formula  space group  functional  remark  formation energy from the elements [eV per atom]  experiment
tetragonal tungsten silicide  #139  DFT-r2SCAN  doubtful: it includes the strain energy of another functional's geometry  -0.3  formation enthalpy = -22.4 kcal/mol (298 K)